Relaxed structures from a DFT study of an N dangling bond (backed by three Ga) near the interface of Si3N4 on GaN(1-100)

They can include metastable forms and reference structures, such as a clean host or a free molecule. Learned potentials proposed many of the starting structures, and made any amorphous part.

A reaction's end (Ga80H19N150Si50, net moment 1 μB), relaxed in r2SCAN:
299
Lattice="12.7344 0 0 0 10.3688 0 -0.7444 -0.0573 24.4299" pbc="T T T"
Ga 4.68 2.422 0.448
Ga 7.782 2.591 0.45
Ga 10.938 2.441 0.523
N 4.552 4.467 0.529
N 1.419 9.606 0.615
Ga 1.461 2.528 0.658
N 1.287 4.573 0.697
N 7.687 4.605 0.701
N 10.839 9.689 0.69
N 10.823 4.458 0.752
Ga 1.271 7.687 0.91
Ga 4.548 7.749 0.93
Ga 10.83 7.726 0.931
N 4.731 9.69 0.855
Ga 7.708 7.714 0.963
N 7.765 9.653 0.979
N 9.336 1.95 1.54
Ga 12.535 10.335 1.517
N 3.091 1.93 1.598
N 12.538 1.92 1.554
N 6.249 1.99 1.577
Ga 2.946 5.133 1.576
Ga 3.026 10.339 1.636
Ga 9.352 0.012 1.735
Ga 6.098 5.126 1.686
Ga 9.273 5.136 1.741
Ga 12.438 5.142 1.695
Ga 6.216 0.055 1.794
N 2.908 7.085 1.752
N 6.098 7.062 1.837
N 12.409 7.101 1.848
N 9.277 7.075 1.877
Ga 12.517 2.541 3.432
Ga 3.019 2.56 3.443
Ga 9.335 2.557 3.441
N 2.965 4.513 3.44
N 12.522 9.719 3.419
Ga 6.177 2.572 3.452
N 6.123 4.51 3.51
N 9.301 4.495 3.548
N 12.486 4.492 3.514
N 2.972 9.699 3.471
Ga 2.932 7.736 3.567
Ga 6.124 7.751 3.618
Ga 9.306 7.752 3.646
Ga 12.473 7.761 3.618
N 6.163 9.713 3.586
N 9.351 9.714 3.551
N 1.395 1.933 4.365
N 4.588 1.931 4.407
N 7.757 1.933 4.408
N 10.932 1.927 4.389
Ga 1.366 5.141 4.402
Ga 4.53 5.156 4.428
Ga 1.372 10.349 4.377
Ga 10.959 10.348 4.42
Ga 4.548 10.35 4.438
Ga 10.905 5.143 4.46
Ga 7.711 5.155 4.46
N 1.348 7.099 4.479
N 4.518 7.108 4.492
N 7.707 7.105 4.526
N 10.897 7.098 4.531
Ga 7.759 10.354 4.468
Ga 1.383 2.561 6.23
N 1.371 9.703 6.223
Ga 4.569 2.572 6.257
Ga 7.746 2.568 6.265
Ga 10.93 2.555 6.253
N 1.377 4.513 6.251
N 4.548 4.523 6.269
N 7.718 4.514 6.289
N 10.907 4.504 6.293
Ga 1.359 7.743 6.299
Ga 10.902 7.74 6.341
Ga 4.536 7.754 6.315
Ga 7.716 7.75 6.339
N 4.54 9.71 6.266
N 7.749 9.704 6.282
N 10.948 9.698 6.26
Ga 6.144 -0.012 7.16
N -0.201 1.919 7.181
N 2.97 1.935 7.179
N 6.153 1.942 7.205
N 9.341 1.923 7.189
Ga -0.219 5.136 7.19
Ga 9.308 5.142 7.222
Ga 2.96 5.156 7.2
Ga 6.133 5.161 7.218
N 2.945 7.11 7.218
N 6.121 7.115 7.24
N 9.302 7.095 7.242
N 12.506 7.091 7.215
Ga -0.198 10.334 7.183
Ga 2.946 10.349 7.172
Ga 9.35 10.339 7.169
Ga -0.196 2.536 9.041
Ga 2.978 2.586 9.026
Ga 9.341 2.553 9.044
N -0.214 4.487 9.026
N 2.98 4.534 9.046
Ga -0.247 7.726 9.037
Ga 2.948 7.758 9.04
N -0.186 9.682 9.019
N 2.955 9.714 9.004
N 6.147 9.726 8.971
N 9.341 9.68 8.979
Ga 6.16 2.594 9.061
N 6.141 4.537 9.056
N 9.289 4.5 9.06
Ga 9.281 7.726 9.073
Ga 6.128 7.771 9.07
Ga 4.562 0.036 9.864
Ga 7.752 -0.017 9.867
Ga 10.907 5.095 9.942
N 10.887 7.047 9.931
N 1.347 7.094 9.939
Ga 10.931 10.289 9.903
N 1.414 1.91 9.982
N 7.757 1.946 9.992
N 10.945 1.875 9.961
N 4.55 1.994 10.002
Ga 1.373 5.135 9.954
Ga 4.572 5.178 10.008
Ga 7.705 5.156 10.038
N 4.529 7.13 9.975
N 7.689 7.107 10.033
Ga 1.392 10.325 9.986
N 7.755 9.686 11.634
N 4.611 9.784 11.636
N 10.897 4.399 11.745
Ga 1.292 7.739 11.742
N 10.944 9.585 11.683
Ga 1.454 2.527 11.824
Ga 10.972 2.457 11.817
N 1.401 4.472 11.775
Ga 10.829 7.644 11.754
Ga 4.484 7.826 11.774
N 1.428 9.695 11.848
Ga 7.797 2.598 11.855
Ga 4.561 2.677 11.865
N 7.655 4.55 11.9
N 4.604 4.623 11.876
Ga 7.647 7.762 11.89
Ga 6.222 0.053 12.537
N 6.169 1.974 12.644
N -0.306 6.962 12.624
Ga 9.357 10.145 12.615
N -0.099 1.852 12.742
Ga -0.239 4.963 12.7
N 2.851 7.111 12.697
Ga -0.233 10.248 12.746
Ga 3.134 -0.028 12.759
N 9.382 1.735 12.783
Ga 9.33 4.96 12.781
Ga 2.936 5.177 12.752
N 9.268 6.942 12.759
N 5.997 7.374 12.929
N 3.028 1.936 12.969
Ga 6.116 5.303 13.038
H 6.162 2.152 13.65
N 3.839 9.179 14.14
H 11.957 9.895 14.132
Si 2.667 7.993 14.223
N 8.961 9.199 14.202
N -0.314 4.045 14.341
Si -0.299 7.421 14.292
N 9.296 3.884 14.365
N 3.15 4.362 14.407
Si 9.276 7.543 14.437
Si 5.45 8.562 14.353
N 6.371 9.977 14.364
Si 9.587 2.194 14.502
Si -0.107 2.385 14.451
Si 2.894 2.674 14.635
N 1.052 8.456 14.606
N 6.009 5.004 14.987
N 10.88 7.512 14.957
N 11.17 1.782 15.122
Si 7.878 10.044 15.182
N 1.395 2.146 15.387
N 0.291 6.287 15.409
Si 4.46 4.439 15.517
N 8.421 6.326 15.488
H 11.173 0.866 15.555
N 8.605 1.224 15.623
N 2.875 7.158 15.683
N 5.57 7.582 15.75
N 4.239 2.671 15.801
Si 9.178 4.685 15.85
Si -0.36 4.826 15.842
H 10.936 7.294 15.946
Si 6.759 6.314 16.03
H 6.219 1.617 16.146
Si 1.271 7.447 16.086
H 7.322 3.52 16.454
N 10.777 4.854 16.507
N 7.684 9.052 16.545
Si 4.189 7.124 16.688
H 6.705 8.82 16.69
N 2.227 0.11 16.889
N 8.249 3.565 16.877
N 4.253 5.38 16.983
Si 1.62 1.758 17.135
H 1.587 4.87 17.107
N 0.645 4.507 17.227
Si 8.643 1.887 17.295
Si 4.438 2.234 17.459
N 0.789 8.021 17.561
H 9.904 9.763 17.571
Si 1.033 9.722 17.841
N 6.606 6.26 17.892
Si 8.531 9.466 17.947
N 12.039 9.951 17.932
N 4.778 0.594 18.038
N 2.856 2.517 18.134
Si 10.858 5.345 18.117
N 3.839 8.101 18.079
Si 3.423 9.843 18.101
N 5.617 3.298 18.236
Si 5.364 5.094 18.246
N 7.743 0.665 18.314
N 0.234 2.006 18.263
N 10.098 2.121 18.272
N 10.898 7.04 18.295
Si 12.076 8.214 18.462
Si 11.498 1.051 18.7
Si 0.37 3.707 18.719
H 2.318 6.205 18.86
Si 6.21 0.272 19.032
N 9.328 5.135 18.97
N 8.457 8.077 18.961
N 11.575 4.228 19.236
N 2.077 9.849 19.232
Si 6.856 7.506 19.275
Si 9.961 3.523 19.407
Si 9.534 6.842 19.387
Si 3.411 7.002 19.41
N 6.04 9.002 19.414
N 4.751 5.852 19.703
Si 5.797 2.775 19.903
Si 2.761 2.884 19.854
N 1.57 4.17 19.91
H 7.511 4.356 19.888
N -0.154 8.362 20.073
H 5.319 8.927 20.128
N 11.038 0.452 20.355
N 6.017 1.178 20.508
N 4.314 3.266 20.503
Si 1.476 8.929 20.514
N 6.962 3.843 20.582
N 2.819 7.838 20.812
N 9.452 2.834 20.93
N 2.114 1.813 21
H 12.069 3.358 20.956
N 9.975 6.887 21.006
N 6.88 7.213 21.001
Si 4.771 4.801 21.111
H 10.689 6.182 21.212
Si 11.865 9.502 21.163
H 7.038 6.257 21.286
H 2.772 1.144 21.376
Si 10.618 1.706 21.549
N -0.637 2.529 21.538
Si 1.741 4.98 21.46
N 0.686 9.781 21.802
Si 8.024 3.235 21.875
N 3.341 5.212 21.877
Si 0.953 2.32 22.147
Si 5.884 1.011 22.294
N 1.149 6.392 22.352
Si 9.778 7.825 22.386
Si 6.93 8.262 22.438
H 11.552 3.894 22.475
Si 2.612 7.452 22.501
N 10.975 9.056 22.532
N 8.507 9.031 22.638
N 1.205 3.919 22.658
N 5.572 4.845 22.686
N 5.733 9.584 22.664
N 7.117 2.103 22.904
N 8.44 4.606 22.855
N 11.441 4.841 22.859
N 2.679 9.183 23.107
N 10.138 1.32 23.191
N 4.425 1.256 23.301
Si 0.32 5.197 23.424
Si 4.064 5.29 23.431
Si 9.827 10.02 23.382
Si 1.205 10.078 23.38
Si 6.984 5.332 23.524
Si 4.178 9.922 23.529
N 1.012 1.387 23.56
Si 9.944 5.157 23.58
N 6.887 7.03 23.648
N 9.887 6.82 23.733
N 3.735 6.923 23.68
H 0.01 6.803 24.09
H 6.963 9.855 24.424

A reaction's end (Ga80H17N150Si50, net moment 1 μB), relaxed in r2SCAN:
297
Lattice="12.7344 0 0 0 10.3688 0 -0.7444 -0.0573 24.4299" pbc="T T T"
H 7.71 9.912 -0.001
Ga 4.682 2.422 0.453
Ga 10.941 2.441 0.528
Ga 7.785 2.59 0.454
N 4.554 4.467 0.534
N 1.422 9.605 0.62
Ga 1.464 2.528 0.665
N 1.289 4.573 0.703
N 7.689 4.605 0.705
N 10.842 9.689 0.695
N 10.825 4.458 0.756
Ga 1.274 7.686 0.916
Ga 4.551 7.749 0.936
Ga 10.833 7.725 0.935
N 4.734 9.689 0.86
Ga 7.711 7.713 0.967
N 7.768 9.652 0.984
N 9.338 1.949 1.544
Ga 12.538 10.334 1.522
N 3.094 1.929 1.603
N 12.541 1.919 1.559
N 6.252 1.989 1.582
Ga 2.949 5.132 1.582
Ga 3.029 10.338 1.641
Ga 9.354 0.011 1.74
Ga 6.101 5.125 1.691
Ga 9.275 5.135 1.746
Ga 12.44 5.141 1.7
Ga 6.219 0.054 1.8
N 2.911 7.083 1.757
N 6.101 7.061 1.842
N 9.28 7.074 1.881
N 12.412 7.1 1.853
Ga 12.52 2.54 3.436
Ga 3.022 2.558 3.448
Ga 9.338 2.555 3.446
N 2.968 4.512 3.446
N 12.525 9.717 3.424
Ga 6.18 2.57 3.457
N 6.126 4.508 3.515
N 12.489 4.49 3.519
N 2.976 9.697 3.476
N 9.303 4.494 3.554
Ga 2.935 7.734 3.572
Ga 6.127 7.749 3.623
Ga 12.476 7.76 3.624
N 6.166 9.711 3.591
N 9.354 9.713 3.556
Ga 9.309 7.75 3.651
N 1.398 1.93 4.369
N 4.591 1.929 4.412
N 7.76 1.931 4.413
N 10.935 1.924 4.393
Ga 1.369 5.139 4.407
Ga 4.533 5.153 4.434
Ga 1.375 10.346 4.382
Ga 4.551 10.347 4.444
Ga 10.962 10.345 4.425
Ga 10.908 5.141 4.465
Ga 7.714 5.152 4.466
N 1.351 7.096 4.484
N 4.521 7.106 4.497
N 7.71 7.102 4.531
N 10.9 7.096 4.536
Ga 7.762 10.352 4.474
Ga 1.385 2.558 6.233
N 1.374 9.699 6.228
Ga 4.573 2.568 6.263
Ga 7.749 2.564 6.271
Ga 10.935 2.552 6.256
N 1.38 4.51 6.256
N 4.551 4.519 6.274
N 7.722 4.511 6.295
N 10.911 4.501 6.298
Ga 1.362 7.74 6.304
Ga 7.72 7.747 6.345
Ga 10.906 7.738 6.346
Ga 4.539 7.751 6.321
N 4.544 9.706 6.272
N 7.752 9.701 6.287
N 10.952 9.695 6.264
Ga 6.148 -0.016 7.168
N -0.198 1.916 7.186
N 2.971 1.931 7.181
N 6.156 1.938 7.21
N 9.347 1.919 7.191
Ga -0.215 5.133 7.196
Ga 9.312 5.14 7.226
Ga 2.963 5.153 7.205
Ga 6.136 5.157 7.225
N 2.948 7.106 7.222
N 6.125 7.11 7.246
N 9.306 7.092 7.247
N 12.509 7.088 7.22
Ga -0.194 10.331 7.189
Ga 2.948 10.345 7.177
Ga 9.354 10.335 7.174
Ga -0.191 2.533 9.047
Ga 2.974 2.582 9.026
Ga 9.354 2.551 9.043
N -0.209 4.484 9.032
Ga -0.243 7.723 9.043
Ga 2.951 7.753 9.045
N -0.182 9.679 9.024
N 2.957 9.708 9.008
N 6.151 9.721 8.978
N 9.347 9.676 8.983
Ga 6.162 2.586 9.069
N 2.982 4.529 9.051
N 6.145 4.529 9.063
N 9.295 4.497 9.064
Ga 9.285 7.722 9.078
Ga 6.131 7.765 9.076
Ga 4.563 0.029 9.871
Ga 7.759 -0.023 9.874
Ga 10.912 5.093 9.949
N 10.891 7.045 9.938
N 1.351 7.09 9.946
Ga 10.936 10.286 9.91
N 1.416 1.906 9.99
N 7.771 1.941 9.985
N 10.95 1.872 9.969
N 4.545 1.988 9.996
Ga 1.377 5.131 9.962
Ga 7.71 5.149 10.042
Ga 4.575 5.169 10.014
N 4.532 7.119 9.978
N 7.693 7.098 10.035
Ga 1.396 10.32 9.993
N 7.769 9.665 11.634
N 4.605 9.76 11.636
Ga 1.295 7.735 11.749
N 10.949 9.585 11.691
Ga 1.456 2.523 11.834
Ga 10.981 2.456 11.826
N 10.903 4.398 11.752
N 1.406 4.468 11.785
Ga 10.833 7.644 11.76
Ga 4.485 7.809 11.779
Ga 7.831 2.607 11.862
Ga 4.54 2.682 11.877
N 4.606 4.622 11.885
N 7.667 4.551 11.909
Ga 7.653 7.749 11.893
N 1.43 9.692 11.854
N 6.175 1.91 12.428
Ga 6.226 0.028 12.53
N -0.303 6.961 12.632
Ga 9.359 10.142 12.621
Ga -0.234 4.962 12.709
N 2.851 7.103 12.706
N 9.389 1.734 12.792
N -0.095 1.85 12.752
Ga 9.34 4.966 12.791
Ga 2.939 5.171 12.769
N 9.274 6.945 12.77
Ga -0.228 10.245 12.754
Ga 3.139 10.333 12.764
N 6.001 7.369 12.935
N 3.031 1.927 12.979
Ga 6.124 5.292 13.05
N 3.839 9.174 14.147
H 11.96 9.895 14.14
Si 2.668 7.988 14.229
N 8.958 9.208 14.214
N -0.31 4.044 14.35
Si -0.298 7.423 14.298
N 9.304 3.889 14.371
N 3.167 4.349 14.417
Si 9.278 7.551 14.447
Si 5.451 8.563 14.356
N 6.366 9.988 14.363
Si 9.582 2.198 14.514
Si -0.103 2.383 14.461
N 1.055 8.456 14.613
Si 2.915 2.663 14.652
N 6.021 5.007 14.996
N 10.883 7.525 14.964
N 11.169 1.782 15.13
Si 7.871 10.061 15.186
N 1.402 2.147 15.396
N 0.288 6.288 15.417
Si 4.479 4.422 15.524
N 8.427 6.333 15.496
H 11.171 0.865 15.561
N 8.585 1.239 15.633
N 2.875 7.151 15.689
N 4.266 2.657 15.812
N 5.573 7.584 15.752
Si 9.181 4.691 15.856
Si -0.359 4.826 15.85
Si 6.764 6.319 16.036
H 10.94 7.311 15.954
Si 1.273 7.446 16.093
H 7.332 3.514 16.424
N 10.779 4.856 16.515
N 7.675 9.062 16.545
Si 4.193 7.119 16.691
H 6.698 8.829 16.694
N 2.228 0.111 16.894
N 8.246 3.57 16.877
N 4.263 5.375 16.985
Si 1.618 1.758 17.141
H 1.59 4.867 17.111
N 0.648 4.508 17.234
Si 8.647 1.895 17.3
Si 4.424 2.241 17.472
N 0.791 8.022 17.568
H 9.902 9.771 17.567
Si 1.037 9.723 17.849
N 6.61 6.264 17.898
Si 8.528 9.474 17.945
N 12.042 9.953 17.939
N 4.785 0.599 18.028
N 2.848 2.519 18.145
Si 10.861 5.348 18.124
N 3.843 8.1 18.08
Si 3.43 9.844 18.1
N 5.622 3.292 18.238
Si 5.371 5.093 18.25
N 7.74 0.674 18.311
N 0.233 2.007 18.27
N 10.099 2.125 18.279
N 10.9 7.043 18.301
Si 12.079 8.217 18.468
Si 11.499 1.053 18.706
Si 0.371 3.709 18.726
H 2.323 6.204 18.861
Si 6.21 0.278 19.031
N 9.33 5.138 18.975
N 8.459 8.084 18.96
N 11.577 4.232 19.244
N 2.086 9.85 19.236
Si 6.858 7.512 19.277
Si 9.964 3.527 19.414
Si 9.534 6.847 19.389
Si 3.416 7.002 19.413
N 6.041 9.008 19.414
N 4.755 5.851 19.707
Si 5.799 2.776 19.906
Si 2.761 2.887 19.865
N 1.57 4.172 19.918
H 7.513 4.357 19.892
N -0.15 8.364 20.078
H 5.325 8.933 20.133
N 11.04 0.453 20.36
N 6.016 1.178 20.511
N 4.316 3.268 20.506
Si 1.481 8.931 20.518
N 6.964 3.843 20.586
N 2.822 7.837 20.815
N 9.455 2.836 20.936
N 2.115 1.815 21.009
H 12.071 3.36 20.963
N 9.975 6.891 21.009
N 6.883 7.218 21.003
Si 4.774 4.802 21.115
H 10.689 6.185 21.212
Si 11.869 9.503 21.168
H 7.035 6.261 21.287
H 2.774 1.145 21.384
N -0.635 2.53 21.544
Si 1.742 4.982 21.467
Si 10.62 1.708 21.555
N 0.69 9.783 21.807
Si 8.026 3.236 21.879
N 3.344 5.212 21.882
Si 0.955 2.321 22.155
Si 5.886 1.011 22.298
N 1.152 6.394 22.358
Si 9.781 7.827 22.39
Si 6.933 8.264 22.442
H 11.555 3.895 22.481
Si 2.616 7.452 22.506
N 10.978 9.057 22.538
N 8.51 9.033 22.643
N 1.207 3.92 22.666
N 5.575 4.846 22.69
N 5.736 9.585 22.668
N 7.118 2.104 22.907
N 8.443 4.607 22.86
N 11.444 4.842 22.864
N 2.682 9.183 23.111
N 10.14 1.321 23.196
N 4.427 1.256 23.305
Si 0.322 5.198 23.431
Si 4.067 5.29 23.436
Si 9.83 10.021 23.387
Si 1.208 10.078 23.385
Si 6.986 5.333 23.528
Si 4.181 9.922 23.534
N 1.014 1.387 23.566
Si 9.946 5.157 23.584
N 9.889 6.821 23.737
N 3.739 6.923 23.685
N 6.889 7.031 23.651
H 0.01 6.801 24.097

A reaction's end (Ga80H19N150Si50, net moment 1 μB), relaxed in HSE06:
299
Lattice="12.7344 0 0 0 10.3688 0 -0.7444 -0.0573 24.4299" pbc="T T T"
Ga 4.684 2.421 0.454
Ga 10.939 2.439 0.528
Ga 7.786 2.595 0.453
N 4.559 4.47 0.531
N 1.427 9.608 0.62
Ga 1.466 2.529 0.663
N 1.293 4.577 0.702
N 7.691 4.609 0.701
N 10.844 9.692 0.693
N 10.828 4.458 0.753
Ga 1.279 7.687 0.914
Ga 10.835 7.727 0.932
Ga 4.553 7.751 0.933
N 4.735 9.691 0.857
Ga 7.714 7.712 0.966
N 7.769 9.651 0.982
N 9.338 1.95 1.542
Ga 12.541 10.335 1.52
N 3.095 1.931 1.6
N 12.542 1.921 1.555
N 6.254 1.99 1.579
Ga 2.954 5.135 1.579
Ga 3.031 10.34 1.639
Ga 9.354 0.011 1.736
Ga 6.104 5.128 1.687
Ga 9.278 5.138 1.74
Ga 12.442 5.145 1.695
Ga 6.221 0.054 1.795
N 2.914 7.086 1.755
N 6.103 7.063 1.84
N 12.415 7.103 1.849
N 9.283 7.076 1.879
Ga 12.522 2.541 3.432
Ga 3.023 2.559 3.446
Ga 9.339 2.555 3.443
N 2.971 4.513 3.443
N 12.527 9.718 3.421
Ga 6.182 2.57 3.455
N 6.128 4.509 3.511
N 9.306 4.495 3.548
N 12.492 4.492 3.513
N 2.978 9.699 3.474
Ga 2.939 7.735 3.571
Ga 6.13 7.75 3.622
Ga 9.312 7.751 3.649
Ga 12.479 7.759 3.62
N 6.167 9.713 3.587
N 9.356 9.714 3.553
N 1.399 1.931 4.365
N 4.592 1.93 4.409
N 7.762 1.932 4.41
N 10.938 1.925 4.388
Ga 1.371 5.139 4.404
Ga 4.536 5.153 4.432
Ga 1.377 10.346 4.38
Ga 4.553 10.348 4.442
Ga 10.964 10.345 4.422
Ga 10.911 5.141 4.461
Ga 7.717 5.152 4.463
N 1.353 7.098 4.482
N 4.524 7.107 4.496
N 7.713 7.103 4.529
N 10.903 7.097 4.533
Ga 7.764 10.352 4.471
Ga 1.386 2.557 6.23
N 1.376 9.699 6.226
Ga 4.574 2.567 6.26
Ga 7.751 2.563 6.267
Ga 10.939 2.551 6.251
N 1.381 4.51 6.253
N 4.553 4.519 6.273
N 7.724 4.511 6.293
N 10.914 4.501 6.295
Ga 1.364 7.739 6.303
Ga 4.542 7.749 6.32
Ga 7.722 7.745 6.344
Ga 10.909 7.736 6.344
N 4.546 9.706 6.27
N 7.754 9.701 6.285
N 10.955 9.695 6.26
N -0.196 1.916 7.184
N 2.971 1.931 7.176
N 6.158 1.937 7.205
N 9.352 1.918 7.182
Ga -0.214 5.132 7.195
Ga 9.315 5.138 7.225
Ga 2.965 5.152 7.203
Ga 6.139 5.155 7.224
N 2.95 7.106 7.222
N 6.127 7.11 7.246
N 9.309 7.091 7.246
N 12.512 7.088 7.221
Ga -0.192 10.329 7.187
Ga 2.95 10.343 7.175
Ga 9.357 10.332 7.17
Ga 6.15 10.351 7.166
Ga -0.189 2.531 9.047
Ga 9.36 2.548 9.033
Ga 2.973 2.58 9.02
N -0.209 4.483 9.032
N 2.982 4.529 9.05
Ga -0.24 7.721 9.045
Ga 2.953 7.751 9.046
N -0.18 9.677 9.023
N 2.959 9.707 9.006
N 6.153 9.72 8.977
N 9.351 9.672 8.979
Ga 6.165 2.582 9.064
N 6.146 4.526 9.063
N 9.298 4.495 9.063
Ga 9.288 7.718 9.078
Ga 6.133 7.763 9.077
Ga 4.565 0.026 9.87
N 10.894 7.043 9.942
N 1.353 7.09 9.95
Ga 7.763 10.343 9.868
Ga 10.938 10.283 9.908
N 1.418 1.905 9.991
N 7.781 1.937 9.966
N 10.953 1.871 9.968
N 4.541 1.987 9.986
Ga 1.378 5.13 9.962
Ga 7.711 5.144 10.043
Ga 10.913 5.089 9.951
Ga 4.576 5.169 10.011
N 4.534 7.119 9.981
N 7.696 7.094 10.036
Ga 1.399 10.318 9.991
N 7.775 9.658 11.628
N 4.605 9.756 11.636
N 10.952 9.582 11.689
Ga 1.457 2.522 11.835
Ga 10.981 2.452 11.827
Ga 7.835 2.596 11.834
N 10.902 4.394 11.756
N 1.406 4.466 11.785
Ga 10.836 7.638 11.765
Ga 1.297 7.735 11.755
Ga 4.483 7.809 11.784
Ga 4.531 2.682 11.861
N 7.662 4.541 11.914
N 4.605 4.62 11.885
Ga 7.66 7.744 11.894
N 1.434 9.692 11.855
N 6.171 1.885 12.36
Ga 6.233 0.003 12.527
N -0.298 6.958 12.638
Ga 9.362 10.135 12.619
Ga -0.235 4.96 12.711
N 2.853 7.101 12.709
N 9.386 1.729 12.792
N -0.093 1.851 12.755
Ga 9.337 4.951 12.797
Ga 2.938 5.17 12.766
N 9.276 6.931 12.769
Ga -0.226 10.244 12.75
Ga 3.142 10.333 12.763
N 6.003 7.371 12.937
N 3.033 1.93 12.985
Ga 6.116 5.3 13.05
N 3.846 9.17 14.14
H 11.965 9.874 14.14
Si 2.674 7.985 14.231
N 8.959 9.186 14.2
Si -0.295 7.418 14.304
N 9.302 3.874 14.38
N -0.308 4.048 14.355
N 3.164 4.355 14.416
Si 9.278 7.533 14.445
Si 5.457 8.563 14.357
N 6.379 9.982 14.365
H 6.429 2.176 14.458
Si 9.591 2.184 14.516
Si -0.1 2.388 14.461
H 6.717 2.865 14.534
N 1.059 8.449 14.615
Si 2.907 2.673 14.659
N 6 5.028 15.003
N 10.882 7.504 14.964
N 11.178 1.778 15.122
Si 7.889 10.039 15.187
N 1.399 2.151 15.401
N 0.289 6.291 15.432
Si 4.46 4.439 15.538
N 8.418 6.316 15.494
H 11.184 0.863 15.553
N 8.629 1.203 15.646
N 2.879 7.16 15.696
N 4.237 2.679 15.835
N 5.575 7.597 15.762
Si 9.176 4.677 15.864
Si -0.364 4.827 15.856
H 10.939 7.275 15.948
Si 6.755 6.323 16.039
Si 1.276 7.454 16.099
N 10.774 4.855 16.519
N 7.695 9.042 16.545
H 7.308 3.538 16.55
Si 4.196 7.132 16.7
H 6.72 8.798 16.68
N 2.221 0.118 16.911
N 8.263 3.55 16.899
N 4.255 5.39 16.997
Si 1.612 1.764 17.148
H 1.572 4.873 17.128
N 0.635 4.501 17.241
Si 8.663 1.871 17.301
Si 4.407 2.255 17.487
N 0.792 8.029 17.574
H 9.906 9.773 17.603
N 6.604 6.267 17.897
Si 1.033 9.728 17.868
N 4.774 0.615 18.04
Si 8.526 9.466 17.953
N 12.04 9.95 17.952
Si 10.861 5.342 18.13
N 3.839 8.112 18.087
Si 3.424 9.856 18.111
N 2.834 2.527 18.158
N 5.614 3.303 18.241
N 7.734 0.667 18.302
N 0.233 2 18.28
N 10.102 2.11 18.289
Si 5.366 5.103 18.256
N 10.905 7.036 18.315
Si 12.079 8.216 18.476
Si 11.499 1.049 18.719
Si 0.365 3.7 18.732
H 2.336 6.196 18.864
Si 6.206 0.285 19.028
N 9.333 5.134 18.98
N 8.454 8.075 18.965
N 11.57 4.219 19.245
N 2.085 9.854 19.248
Si 6.851 7.515 19.278
Si 9.958 3.519 19.413
Si 9.533 6.841 19.394
Si 3.418 7.008 19.415
N 6.037 9.014 19.404
N 4.767 5.866 19.714
Si 5.791 2.78 19.909
Si 2.75 2.894 19.873
N 1.561 4.177 19.925
H 7.506 4.358 19.898
N -0.148 8.371 20.084
H 5.342 8.941 20.14
N 11.047 0.46 20.37
N 6.016 1.184 20.511
N 4.309 3.277 20.505
Si 1.48 8.93 20.526
N 6.954 3.848 20.59
N 2.816 7.834 20.817
N 9.444 2.831 20.935
N 2.11 1.821 21.016
H 12.063 3.357 20.96
N 9.969 6.89 21.014
N 6.878 7.235 21.006
Si 4.776 4.808 21.115
H 10.677 6.182 21.224
Si 11.87 9.508 21.173
H 6.972 6.275 21.295
H 2.773 1.164 21.401
Si 1.744 4.983 21.474
Si 10.614 1.71 21.56
N -0.644 2.54 21.558
N 0.69 9.777 21.816
Si 8.018 3.237 21.88
N 3.346 5.223 21.882
Si 0.947 2.324 22.158
Si 5.885 1.015 22.3
N 1.158 6.389 22.368
Si 9.773 7.828 22.391
Si 6.934 8.271 22.446
H 11.563 3.911 22.476
Si 2.619 7.447 22.505
N 10.97 9.058 22.533
N 1.208 3.921 22.669
N 5.576 4.854 22.687
N 8.509 9.034 22.651
N 5.74 9.594 22.673
N 7.113 2.109 22.91
N 8.444 4.604 22.861
N 11.449 4.853 22.869
N 2.685 9.181 23.109
N 10.131 1.321 23.198
N 4.427 1.256 23.305
Si 0.326 5.199 23.436
Si 4.071 5.296 23.436
Si 9.829 10.021 23.388
Si 1.214 10.079 23.388
Si 6.991 5.335 23.525
Si 4.182 9.923 23.534
N 1.016 1.388 23.566
Si 9.947 5.159 23.583
N 6.89 7.032 23.648
N 9.882 6.821 23.736
N 3.742 6.927 23.684
H 0.001 6.812 24.09
H 6.965 9.849 24.427
